Calculated properties

According to PET-MAD-S 1.6+D3(BJ) (machine-learned potential), SbSF (Pnma, orthorhombic) has a highest zone-centre vibration of the computed cell of 350.1 cm⁻¹. At the PET-OMAD-S (machine-learned potential) level, Hf3TiRh2 (P4mm) (-0.75% biaxial strain in the (001) plane) shows an energy relative to the unstrained cell of 1.130 meV/atom and a mean in-plane stress, positive in tension of -1.362 GPa. At the HSE06 level, TiMoS3Se (Cm) (remark: doubtful: it includes the strain energy of another functional's geometry) shows an energy of formation of -0.92 eV per atom. At the PBEsol level, Ni<sub>2</sub>LaCaAs<sub>2</sub> (P-3m1, trigonal) shows a calculated band gap of 0.00 eV. At the MACE-MPA-0 (machine-learned potential) level, ordered Sn<sub>0.6</sub>Si<sub>0.4</sub> (I4<sub>1</sub>/amd, tetragonal) shows a lowest optical phonon at the zone centre (negative if imaginary) of 33.69 cm⁻¹. At the BEEF-vdW level, VTa<sub>3</sub>O<sub>10</sub> (P1, triclinic) shows a volume of 12.0 Å³ per atom. According to PBEsol+DMFT, CuNb<sub>2</sub>CS<sub>2</sub> (P3m1, trigonal) (under an applied pressure of 7.5 GPa) has a largest lasting moment of a d shell in the paramagnet of 0.056 μB, a largest instantaneous moment of a d shell of 1.673 μB and a mass enhancement of the quasiparticles of 1.059. According to HSE06, MgAgAs-type NiLuSb (under an applied pressure of 4 GPa) has a calculated band gap of 0.38 eV. At the PBEsol level, Ca2Si (Fm-3m) (+4.5% uniaxial strain along [001], other dimensions held) shows an energy relative to the unstrained cell of 15.36 meV/atom and a uniaxial stress, positive in tension of 3.617 GPa. At the r2SCAN level, InCsTe<sub>2</sub> (C2, monoclinic) shows a bulk modulus of 9 GPa. At the HSE06 level, Pb<sub>2</sub>Ge<sub>2</sub>STe<sub>3</sub> (R3m, rhombohedral) (+1.2% (0001) biaxial strain) shows a calculated smallest direct gap of 1.176 eV, an energy relative to the unstrained cell of 1.975 meV/atom and a mean in-plane stress, positive in tension of 0.884 GPa. According to r2SCAN, WTi (Pmm2, orthorhombic) has a lattice constant a of 5.058 Å, a lattice constant b of 5.067 Å, a lattice constant c of 5.090 Å, a density of 11.80 g/cm³ and a mean distance to the nearest neighbour of 2.592 Å.